Simulation summary

| formula | space group | measured | theory | bulk modulus B [GPa] |
|---|---|---|---|---|
| CuGa2SiN4 | P-6m2 | - | MACE-MPA-0 (machine-learned potential) | 169 |
| rocksalt hafnium mononitride | Fm-3m | bulk modulus = 260 GPa | PBE | 268 |
| In2GaAlS6 | P-6m2 | - | MACE-MPA-0 (machine-learned potential) | 82 |
| L12 TiPt3 | - | - | WC | 265 |